First-principles data

r²SCAN+rVV10 run on hydroxylated anatase TiO2(001), with 4.7 terminal OH per nm², surface Ti atom (bonded to 4 O, and to 2 F of the adsorbate; 1.7 Å below the adsorbate-free surface's top heavy atom) beside reacted NF3 (split into NO (with O from the slab, with no bond to the surface) and 3 × F (on Ti)), coverage 0.78 per nm² (remark: the real surface's full reconstruction is left out; other products may be lower) finished: shortest bond length Ti-O = 1.88 Å, longest bond length Ti-O = 1.93 Å, shortest bond length Ti-F (to the adsorbate) = 1.90 Å, longest bond length Ti-F (to the adsorbate) = 2.00 Å